Relaxed structures from a DFT study of interstitial H near the interface of amorphous ZrO2 on amorphous Al2O3

They can include metastable forms and reference structures, such as a clean host or a free molecule. Learned potentials proposed many of the starting structures, and made any amorphous part.

A periodic cell (Al52HO158Zr40, charge +1), relaxed in r2SCAN:
251
Lattice="11 0 0 0 11 0 0 0 23.5601" pbc="T T T"
Al 3.235 7.149 0.022
O 0.659 4.474 0.112
Zr 10.988 6.525 0.157
O 3.81 5.293 0.339
Zr 4.604 2.277 0.43
Zr 1.095 9.431 0.373
O 9.582 3.061 0.515
O 2.293 0.115 0.555
O 7.041 7.209 0.585
Zr 8.093 1.766 0.804
Zr 4.481 9.969 0.98
O 10.103 8.261 1.065
Zr 8.035 8.894 1.085
O 1.705 7.49 1.194
O 4.377 7.701 1.343
O 8.57 10.91 1.422
O 7.459 4.972 1.643
O 0.843 1.905 1.654
O 6.286 9.78 1.749
O 4.305 1.096 1.974
O 5.004 3.712 1.992
Zr 5.463 5.888 2.003
O 10.22 5.831 2.12
Zr 10.995 3.763 2.158
O 0.83 9.714 2.406
O 6.922 1.603 2.553
O 3.381 9.863 2.661
Zr 2.109 0.58 2.759
O 1.624 4.3 3.029
Zr 10.634 8.012 3.087
O 8.482 8.916 3.131
Zr 2.941 7.943 3.221
O 3.909 6.155 3.337
O 6.638 6.687 3.425
Zr 7.381 10.785 3.437
Zr 8.329 5.298 3.463
Zr 5.173 2.417 3.583
O 9.501 3.564 3.594
O 1.263 7.003 3.861
O 3.301 1.601 4.112
O 9.039 0.674 4.231
O 6.945 3.906 4.236
O 9.395 6.933 4.417
O 0.989 0.712 4.453
O 6.08 9.556 4.486
Zr 2.621 5.016 4.593
O 4.39 3.95 4.679
Zr 7.479 7.955 4.934
O 10.939 8.93 4.969
O 6.475 1.418 5.109
Zr 8.344 2.462 5.059
O 3.421 8.427 5.103
Zr 10.425 10.804 5.542
O 1.797 3.408 5.622
O 7.526 5.958 5.712
O 8.534 9.574 5.712
Zr 2.334 1.41 5.974
Zr 5.793 4.775 6
Zr 10.865 7.147 6.128
O 1.578 5.934 6.174
Zr 4.755 9.443 6.16
O 4.146 0.413 6.283
O 10.05 1.945 6.277
O 10.174 5.157 6.296
O 4.146 5.947 6.44
O 7.712 3.426 6.739
O 6.492 8.305 6.692
O 1.3 10.856 6.777
O 4.851 3.264 7.182
Zr 0.733 4.12 7.214
Zr 5.746 1.421 7.439
O 1.091 8.096 7.48
O 7.786 0.806 7.609
Zr 8.483 5.217 7.562
Zr 7.809 9.7 7.615
O 9.935 10.467 7.606
Zr 2.859 6.906 7.713
O 9.379 7.296 7.676
O 1.589 2.328 7.899
O 5.819 10.367 7.934
O 6.413 5.298 7.976
O 3.748 8.754 7.964
Zr 9.553 1.615 8.26
O 10.009 3.73 8.436
Zr 0.758 9.884 8.481
O 1.524 5.448 8.555
O 3.989 1.014 8.877
Zr 5.088 4.217 9.041
O 6.178 2.42 9.22
O 4.095 6.065 9.424
O 0.025 0.765 9.528
O 8.405 9.289 9.511
Zr 4.319 10.059 9.549
O 8.59 5.577 9.589
Zr 2.251 1.786 9.788
O 3.208 3.656 9.783
O 2.205 10.44 9.841
Zr 9.48 7.44 9.932
O 8.925 2.165 10.13
O 0.063 8.726 10.062
O 5.798 8.506 10.156
O 2.294 7.419 10.277
Zr 2.11 5.345 10.51
O 0.82 3.705 10.645
Zr 9.605 4.046 10.634
O 5.846 10.963 10.684
Zr 5.641 1.899 11.123
O 5.603 4.056 11.074
O 10.67 6.068 11.098
Zr 4.498 7.276 11.082
Zr 7.291 9.619 11.208
O 3.719 1.606 11.449
Zr 10.194 0.843 11.474
O 3.693 9.122 11.464
O 8.47 7.851 11.615
Zr 1.575 8.955 11.588
O 1.299 1.433 11.766
O 8.222 0.341 11.949
O 8.256 4.462 12.157
O 3.261 5.921 12.199
O 6.187 6.57 12.212
O 10.181 2.722 12.28
Al 6.533 4.837 12.289
O 10.954 10.104 12.308
Al 0.892 3.165 12.373
Al 2.753 1.218 12.912
Al 10.788 6.282 12.878
O 6.485 2.118 12.95
O 1.15 7.458 13.026
Al 7.567 7.35 13.134
O 0.703 4.784 13.203
O 6.969 9.101 13.179
O 2.122 10.465 13.405
Al 8.121 1.341 13.532
O 2.236 2.896 13.546
O 9.123 6.317 13.697
O 4.266 0.632 13.811
Al 2.765 6.589 13.805
O 9.821 0.739 13.869
O 6.628 4.623 14.051
Al 8.415 4.553 14.145
O 3.571 8.186 14.137
Al 0.328 10.674 14.067
Al 5.629 1.529 14.408
Al 3.594 10.011 14.425
O 8.65 2.822 14.472
O 7.034 0.466 14.733
O 4.391 5.86 14.658
Al 1.535 4.081 14.835
Al 6.861 9.696 14.85
O 6.783 7.312 14.912
O 0.86 1.194 15.079
Al 10.227 2.118 15.098
O 1.958 5.824 15.244
Al 4.92 7.528 15.181
Al 5.404 4.609 15.303
O 10.818 9.635 15.4
O 10.836 3.829 15.482
O 5.191 9.489 15.453
O 5.219 2.809 15.569
O 8.23 9.172 15.835
O 3.074 10.797 15.946
O 8.429 5.202 15.97
Al 8.205 7.302 16.087
Al 2.192 1.33 16.219
O 2.393 3.187 16.165
O 9.979 7.069 16.387
O 9.644 1.216 16.513
Al 9.327 10.413 16.543
Al 10.242 5.18 16.601
Al 0.053 8.443 16.678
O 4.309 7.343 16.846
Al 2.267 6.243 16.982
O 5.847 4.882 17.058
Al 4.346 10.297 17.169
Al 5.499 2.398 17.334
O 1.621 7.906 17.329
O 5.293 0.726 17.478
O 7.241 2.843 17.541
Al 7.637 4.651 17.501
O 0.721 5.481 17.528
O 7.348 7.153 17.672
Al 8.506 1.649 17.753
O 10.341 9.673 17.818
O 8.024 10.968 17.818
O 2.465 1.539 17.93
Al 2.499 3.381 17.953
Al 5.606 7.619 17.985
O 9.572 4.368 18.11
O 3.178 5.165 18.082
O 5.527 9.336 18.201
O 2.964 10.06 18.379
O 4.391 3.152 18.592
Al 4.891 4.971 18.616
Al 2.119 8.648 18.859
Al 6.876 10.231 18.89
O 1.129 3.522 19.131
Al 0.128 5.032 19.2
O 7.593 5.11 19.248
O 9.104 2.057 19.336
O 5.298 6.577 19.349
Al 2.66 0.491 19.427
Al 7.993 6.952 19.447
Al 10.67 10.354 19.419
O 0.831 0.611 19.727
O 9.717 6.852 19.654
O 7.627 8.827 19.707
Al 8.794 3.839 19.775
O 0.677 8.974 19.849
O 1.109 6.231 20.138
O 3.046 7.906 20.137
O 6.677 0.413 20.276
Al 0.962 2.277 20.375
O 5.34 4.422 20.447
O 2.717 1.974 20.468
Al 3.966 3.175 20.519
Al 10.994 7.536 20.591
O 9.425 10.767 20.575
Al 8.237 1.268 20.718
O 10.23 4.251 20.74
O 3.741 10.626 20.739
Al 2.679 6.292 20.95
O 7.837 3.054 21.091
Al 5.697 6.085 21.125
O 7.249 6.93 21.195
O 2.955 4.495 21.264
Al 3.939 8.885 21.347
Al 5.253 0.292 21.439
Al 7.216 8.676 21.413
O 5.044 2.215 21.57
O 5.631 9.346 21.737
Al 6.344 3.456 21.83
O 4.29 6.917 21.915
O 0.394 2.385 22.082
O 0.04 8.031 22.305
Al 9.482 10.596 22.323
O 8.406 0.973 22.488
Al 10.261 3.818 22.534
O 6.256 5.074 22.637
O 1.924 6.281 22.621
O 8.375 9.247 22.612
Al 2.348 4.457 22.969
O 9.339 5.475 22.954
O 3.074 8.913 22.994
O 0.013 10.929 23.087
O 5.095 0.378 23.222
H 4.571 5.215 23.276
O 2.706 2.744 23.396
Al 1.22 1.487 23.475
O 6.553 2.717 23.494
Al 7.686 5.677 23.551

A periodic cell (Al52HO158Zr40, charge +1), relaxed in r2SCAN:
251
Lattice="11 0 0 0 11 0 0 0 23.5601" pbc="T T T"
O 0.691 4.489 0.137
Al 3.291 7.134 0.125
Zr 0.043 6.539 0.181
Zr 1.073 9.469 0.339
Zr 4.58 2.259 0.426
O 9.524 3.001 0.419
O 7.092 7.246 0.542
O 2.29 0.148 0.553
O 3.75 5.397 0.553
Zr 8.012 1.76 0.787
O 8.823 10.913 0.83
Zr 8.035 8.914 1.044
O 10.086 8.26 1.053
Zr 4.487 9.983 1.119
O 1.681 7.546 1.273
O 4.399 7.769 1.471
O 7.416 4.963 1.61
O 0.815 1.933 1.652
O 6.388 9.932 1.767
Zr 5.338 5.772 1.91
O 4.342 1.056 2.001
O 4.968 3.64 2.024
O 10.191 5.832 2.113
Zr 10.995 3.794 2.153
O 0.732 9.815 2.369
O 7.022 1.53 2.557
Zr 2.048 0.587 2.762
O 3.309 9.862 2.75
O 1.579 4.311 3.088
Zr 10.611 8.077 3.061
O 8.499 9.023 3.089
Zr 2.948 7.907 3.286
Zr 8.285 5.319 3.406
O 3.909 6.111 3.392
O 6.632 6.689 3.386
Zr 5.176 2.355 3.587
O 9.485 3.588 3.574
Zr 7.33 10.733 3.662
O 1.202 7.076 3.923
O 9.079 0.723 4.143
O 3.287 1.57 4.115
O 6.917 3.872 4.205
O 9.345 6.966 4.378
O 0.967 0.74 4.466
O 5.956 9.456 4.469
Zr 2.654 4.959 4.639
O 4.388 3.857 4.711
Zr 7.426 7.893 4.898
Zr 8.361 2.481 5
O 10.837 8.963 4.98
O 6.513 1.324 5.076
O 3.378 8.341 5.205
Zr 10.387 10.846 5.512
O 8.344 9.747 5.591
O 1.789 3.372 5.652
O 7.504 5.931 5.689
Zr 2.343 1.388 5.987
Zr 5.806 4.71 5.998
Zr 10.883 7.14 6.064
O 1.579 5.902 6.166
Zr 4.73 9.403 6.203
O 4.155 0.384 6.288
O 10.004 1.935 6.276
O 10.173 5.166 6.287
O 4.133 5.866 6.452
O 7.688 3.426 6.696
O 6.495 8.267 6.683
O 1.291 10.848 6.77
O 4.85 3.223 7.205
Zr 0.719 4.111 7.226
Zr 5.726 1.387 7.506
Zr 8.477 5.225 7.536
O 1.074 8.073 7.456
O 9.327 7.34 7.61
Zr 7.799 9.675 7.589
O 9.904 10.434 7.554
O 7.756 0.789 7.684
Zr 2.851 6.885 7.69
O 1.562 2.31 7.92
O 5.811 10.317 7.946
O 6.412 5.273 7.973
O 3.736 8.724 8
Zr 9.529 1.603 8.269
O 9.983 3.723 8.417
Zr 0.734 9.87 8.457
O 1.53 5.435 8.552
O 3.984 0.996 8.872
Zr 5.079 4.212 9.051
O 6.166 2.415 9.255
O 4.089 6.058 9.43
O 10.978 0.723 9.524
O 8.396 9.3 9.501
O 8.599 5.591 9.56
Zr 4.306 10.046 9.574
Zr 2.244 1.78 9.794
O 3.204 3.641 9.8
O 2.184 10.434 9.826
Zr 9.462 7.455 9.911
O 0.053 8.719 10.048
O 8.927 2.179 10.139
O 5.796 8.508 10.171
O 2.278 7.412 10.284
Zr 2.099 5.351 10.517
O 0.803 3.709 10.63
Zr 9.6 4.061 10.629
O 5.838 10.97 10.686
O 5.598 4.061 11.089
O 10.661 6.078 11.085
Zr 4.495 7.268 11.082
Zr 5.638 1.902 11.162
Zr 7.29 9.632 11.204
Zr 10.179 0.854 11.484
O 3.716 1.572 11.456
O 3.682 9.119 11.457
O 8.466 7.856 11.6
Zr 1.563 8.962 11.575
O 1.291 1.442 11.759
O 8.205 0.366 11.953
O 8.258 4.478 12.15
O 3.264 5.924 12.201
O 6.187 6.579 12.214
O 10.182 2.738 12.289
Al 6.535 4.847 12.298
O 10.939 10.105 12.31
Al 0.891 3.182 12.364
Al 2.738 1.229 12.925
Al 10.789 6.301 12.863
O 6.469 2.13 12.985
O 1.149 7.475 13.017
Al 7.571 7.363 13.13
O 0.719 4.811 13.181
O 6.984 9.114 13.176
O 2.119 10.462 13.39
Al 8.114 1.352 13.549
O 2.247 2.926 13.518
O 9.132 6.339 13.691
Al 2.765 6.604 13.799
O 4.232 0.66 13.865
O 9.821 0.743 13.868
O 6.65 4.652 14.059
O 3.57 8.196 14.127
Al 0.329 10.673 14.069
Al 8.434 4.574 14.15
Al 3.576 10.012 14.432
Al 5.62 1.531 14.452
O 8.663 2.84 14.472
O 7.035 0.469 14.738
O 4.406 5.881 14.652
Al 1.561 4.106 14.825
O 6.793 7.338 14.916
Al 6.876 9.696 14.856
O 0.891 1.214 15.025
Al 10.254 2.144 15.071
O 1.974 5.852 15.246
Al 4.923 7.547 15.171
Al 5.421 4.638 15.308
O 5.191 9.491 15.437
O 10.86 3.86 15.463
O 10.85 9.669 15.453
O 5.221 2.853 15.566
O 8.264 9.183 15.827
O 8.463 5.236 15.964
O 3.022 10.74 15.971
O 2.41 3.186 16.141
Al 8.232 7.322 16.083
Al 2.202 1.329 16.197
O 10.005 7.107 16.419
O 9.707 1.245 16.494
Al 9.373 10.436 16.54
Al 10.287 5.214 16.602
O 4.286 7.361 16.837
Al 0.074 8.482 16.758
Al 2.328 6.298 16.985
O 5.873 4.92 17.059
Al 4.354 10.284 17.152
O 5.293 0.731 17.323
Al 5.514 2.403 17.315
O 1.651 7.955 17.399
O 7.254 2.866 17.488
Al 7.662 4.669 17.486
O 0.77 5.527 17.524
O 8.038 0.007 17.725
Al 8.526 1.684 17.687
O 7.36 7.156 17.668
O 2.462 1.557 17.909
Al 2.534 3.406 17.928
O 10.344 9.728 17.883
O 3.223 5.159 18.038
Al 5.6 7.595 17.981
O 9.625 4.397 18.095
O 5.563 9.325 18.164
O 3.053 10.092 18.466
O 4.419 3.137 18.59
Al 4.914 4.954 18.622
Al 6.924 10.234 18.799
Al 2.151 8.692 18.939
O 1.205 3.573 19.139
Al 0.19 5.084 19.198
O 7.642 5.108 19.235
O 9.111 2.094 19.268
O 5.272 6.561 19.347
Al 2.592 0.541 19.394
Al 8.062 6.96 19.403
Al 10.638 10.41 19.524
O 7.77 8.898 19.632
O 0.8 0.695 19.712
O 9.787 6.854 19.654
Al 8.86 3.861 19.757
O 0.687 9.033 19.902
O 6.704 0.503 20.051
O 1.175 6.265 20.16
O 3.089 7.937 20.201
Al 0.984 2.352 20.393
O 5.399 4.399 20.442
O 2.752 1.973 20.494
Al 8.246 1.294 20.624
Al 4.03 3.159 20.564
Al 0.043 7.56 20.622
O 10.302 4.267 20.715
O 9.456 10.928 20.751
O 3.418 10.568 20.916
Al 2.737 6.309 21.006
O 7.968 3.058 21.144
Al 5.736 6.075 21.145
O 7.252 6.977 21.071
O 3.045 4.514 21.336
Al 7.291 8.693 21.309
Al 4.012 8.847 21.45
O 5.17 2.183 21.575
O 5.723 9.483 21.579
H 3.224 0.092 21.703
Al 5.896 0.387 21.685
Al 6.43 3.491 21.837
O 4.383 6.984 21.96
O 0.406 2.422 22.085
O 7.716 0.785 22.344
O 0.12 8.04 22.336
Al 10.287 3.855 22.521
O 8.418 9.146 22.545
O 6.424 5.106 22.562
Al 9.291 10.693 22.561
O 1.981 6.326 22.661
O 9.397 5.498 22.951
O 0.028 10.974 23.018
Al 2.479 4.541 23.096
O 3.16 8.922 23.097
O 5.026 0.337 23.242
O 2.72 2.765 23.417
Al 1.175 1.503 23.477
O 6.506 2.791 23.543
Al 7.743 5.704 23.556

A periodic cell (Al52HO158Zr40, charge +1), relaxed in r2SCAN:
251
Lattice="11 0 0 0 11 0 0 0 23.5601" pbc="T T T"
O 0.688 4.471 0.114
Al 3.282 7.112 0.07
Zr 0.017 6.503 0.179
Zr 1.027 9.406 0.292
Zr 4.595 2.261 0.419
O 9.615 3.042 0.508
O 3.719 5.392 0.538
O 7.061 7.235 0.528
Zr 8.084 1.774 0.807
Zr 4.544 9.938 1.037
O 10.071 8.23 1.05
Zr 8.043 8.885 1.079
O 1.624 7.534 1.268
O 4.379 7.74 1.405
O 8.552 10.919 1.408
O 0.932 1.86 1.614
O 7.433 4.957 1.595
O 6.307 9.761 1.807
O 4.2 1.048 1.943
Zr 5.351 5.764 1.871
O 4.978 3.642 2.001
O 10.243 5.793 2.102
Zr 10.991 3.775 2.156
O 0.72 9.874 2.26
O 6.874 1.561 2.538
O 3.224 9.847 2.549
Zr 2.07 0.602 2.823
O 1.608 4.259 3.076
Zr 10.659 8.054 3.057
O 8.517 8.935 3.124
Zr 2.978 7.895 3.218
Zr 8.277 5.314 3.411
O 3.933 6.112 3.362
O 6.648 6.688 3.368
Zr 7.428 10.783 3.471
Zr 5.172 2.367 3.599
O 9.49 3.565 3.566
O 1.265 7.037 3.892
O 9.085 0.728 4.198
O 3.324 1.554 4.156
O 6.941 3.897 4.218
O 9.409 6.94 4.372
O 0.997 0.747 4.482
O 6.074 9.563 4.47
Zr 2.647 4.982 4.613
O 4.4 3.902 4.696
Zr 7.469 7.937 4.871
O 10.939 8.967 4.93
O 6.513 1.409 5.109
Zr 8.364 2.491 5.052
O 3.446 8.463 5.071
Zr 10.409 10.823 5.544
O 1.821 3.388 5.657
O 7.529 5.962 5.686
O 8.503 9.643 5.653
Zr 2.366 1.405 6.035
Zr 5.806 4.768 5.988
Zr 10.887 7.145 6.077
O 1.586 5.92 6.17
Zr 4.783 9.441 6.16
O 4.178 0.413 6.311
O 10.055 1.956 6.288
O 10.184 5.167 6.291
O 4.143 5.934 6.431
O 7.71 3.447 6.729
O 6.514 8.3 6.661
O 1.311 10.852 6.78
O 4.867 3.256 7.189
Zr 0.731 4.12 7.221
Zr 5.773 1.419 7.46
Zr 8.487 5.243 7.545
O 1.096 8.091 7.454
O 7.803 0.804 7.629
O 9.373 7.325 7.64
Zr 7.827 9.685 7.589
O 9.941 10.453 7.59
Zr 2.862 6.899 7.712
O 1.583 2.321 7.926
O 5.843 10.354 7.94
O 6.415 5.309 7.964
O 3.757 8.746 7.956
Zr 9.564 1.617 8.272
O 10.007 3.739 8.435
Zr 0.762 9.872 8.477
O 1.529 5.446 8.556
O 4.003 1.017 8.891
Zr 5.099 4.221 9.038
O 6.194 2.426 9.231
O 4.099 6.064 9.424
O 0.017 0.745 9.535
O 8.406 9.293 9.503
Zr 4.325 10.055 9.548
O 8.594 5.594 9.573
Zr 2.258 1.786 9.808
O 3.22 3.654 9.784
O 2.21 10.44 9.833
Zr 9.476 7.452 9.925
O 8.937 2.175 10.135
O 0.069 8.72 10.058
O 5.799 8.51 10.158
O 2.298 7.42 10.274
Zr 2.122 5.345 10.51
O 0.828 3.711 10.648
Zr 9.606 4.062 10.634
O 5.84 10.967 10.693
Zr 5.637 1.905 11.132
O 5.602 4.063 11.076
O 10.661 6.072 11.097
Zr 4.499 7.28 11.084
Zr 7.295 9.63 11.202
Zr 10.19 0.856 11.482
O 3.717 1.609 11.47
O 3.691 9.125 11.463
O 8.47 7.86 11.61
Zr 1.575 8.959 11.591
O 1.297 1.442 11.775
O 8.217 0.355 11.949
O 8.251 4.471 12.15
O 3.262 5.929 12.204
O 6.187 6.579 12.212
O 10.182 2.74 12.283
Al 6.53 4.846 12.29
O 10.952 10.11 12.307
Al 0.892 3.18 12.379
Al 2.746 1.229 12.933
Al 10.785 6.291 12.876
O 6.472 2.123 12.96
O 1.148 7.467 13.024
Al 7.566 7.361 13.133
O 0.704 4.799 13.208
O 6.973 9.113 13.176
O 2.117 10.471 13.412
Al 8.114 1.35 13.536
O 2.232 2.91 13.553
O 9.12 6.326 13.692
Al 2.764 6.596 13.812
O 4.245 0.649 13.852
O 9.821 0.752 13.864
O 6.625 4.638 14.052
Al 8.412 4.567 14.148
O 3.56 8.197 14.146
Al 0.323 10.681 14.069
Al 5.622 1.539 14.427
Al 3.579 10.017 14.447
O 8.648 2.835 14.47
O 7.031 0.474 14.736
O 4.389 5.877 14.664
Al 1.536 4.091 14.847
Al 6.854 9.702 14.849
O 6.777 7.33 14.913
O 0.859 1.202 15.081
Al 10.226 2.132 15.096
Al 4.913 7.545 15.191
Al 5.404 4.627 15.308
O 1.958 5.836 15.256
O 10.812 9.648 15.406
O 10.835 3.843 15.487
O 5.184 9.499 15.455
O 5.217 2.833 15.571
O 8.224 9.185 15.839
O 8.422 5.22 15.967
O 3.041 10.774 15.978
Al 8.196 7.319 16.093
Al 2.181 1.329 16.236
O 2.39 3.186 16.173
O 9.971 7.089 16.389
O 9.639 1.227 16.508
Al 9.322 10.425 16.543
Al 10.238 5.199 16.603
Al 0.05 8.458 16.69
O 4.298 7.363 16.856
Al 2.268 6.267 16.994
O 5.838 4.895 17.067
Al 4.34 10.307 17.186
Al 5.489 2.42 17.337
O 1.623 7.938 17.347
O 5.278 0.746 17.441
O 7.234 2.857 17.54
Al 7.629 4.667 17.499
O 0.709 5.524 17.536
Al 8.5 1.665 17.746
O 7.337 7.163 17.676
O 10.334 9.691 17.825
O 8.018 10.983 17.815
O 2.447 1.544 17.949
Al 2.507 3.392 17.959
Al 5.593 7.624 18.003
O 9.563 4.386 18.104
O 3.174 5.178 18.083
O 5.53 9.348 18.208
O 2.994 10.081 18.447
O 4.377 3.158 18.599
Al 4.884 4.978 18.637
Al 2.115 8.67 18.886
Al 6.889 10.229 18.891
O 1.122 3.555 19.116
Al 0.114 5.066 19.204
O 7.584 5.119 19.244
O 9.105 2.068 19.327
O 5.286 6.583 19.368
Al 10.647 10.371 19.429
Al 2.632 0.513 19.461
Al 7.987 6.954 19.45
O 0.807 0.631 19.737
O 9.717 6.864 19.663
O 7.649 8.838 19.704
Al 8.78 3.848 19.767
O 0.664 8.998 19.865
O 1.098 6.244 20.167
O 3.029 7.915 20.162
O 6.654 0.424 20.258
Al 0.928 2.313 20.345
O 2.686 2.003 20.486
O 5.325 4.421 20.456
Al 3.94 3.203 20.567
Al 10.988 7.554 20.607
O 9.402 10.793 20.581
Al 8.214 1.287 20.705
O 10.213 4.27 20.726
O 3.653 10.645 20.886
Al 2.668 6.304 20.985
O 7.811 3.053 21.066
Al 5.69 6.072 21.175
O 7.243 6.939 21.18
O 2.956 4.531 21.316
Al 7.218 8.674 21.405
Al 3.941 8.843 21.393
Al 5.261 0.278 21.453
O 5.023 2.209 21.595
O 5.632 9.358 21.689
Al 6.336 3.463 21.841
O 4.299 6.951 21.939
O 0.344 2.41 22.038
O 0.061 8.065 22.327
Al 9.432 10.63 22.331
O 8.349 0.994 22.482
Al 10.266 3.853 22.524
O 6.326 5.07 22.609
O 8.361 9.261 22.605
H 2.816 0.045 22.706
O 1.925 6.338 22.653
O 9.366 5.483 22.95
O 3.08 8.894 23.05
Al 2.462 4.554 23.085
O 10.942 10.945 23.119
O 5.131 0.344 23.241
Al 1.186 1.62 23.408
O 2.723 2.799 23.392
O 6.539 2.716 23.505
Al 7.701 5.697 23.521
O 2.345 0.202 23.557
